crystal	symmetry	functional	modulus of rigidity [GPa]	modulus of elasticity [GPa]
hexagonal Cs₂Sc₁₈S₂₁	P6̄2m	r²SCAN+rVV10	42	107
BiSb3S6	Pmc21	r²SCAN+rVV10	18	46
orthorhombic Pt₅Cd₃	Cmmm	DFT-r2SCAN	55	151
monoclinic SrHfGe₂O₇	C2	r²SCAN+rVV10	56	144